Calculated properties

Crystal & Symmetry & System & Theory & Einstein wavenumber ν̃_E in the stiffest direction with the remaining atoms held fixed [cm-1] & Middle principal Einstein frequency of the atom with the rest of the lattice held fixed [cm-1] & Lowest principal Einstein frequency of the atom with the rest of the lattice held fixed [cm-1] \\
\hline
wurtzite AlN & P63mc & Sc on Al's site next to interstitial N, charge +2, C1 but nearly Cs symmetry, atom: the defect's N, with 1 N, 1 Al and 1 Sc as neighbours & r2SCAN & 1337 & 391 & 228 \\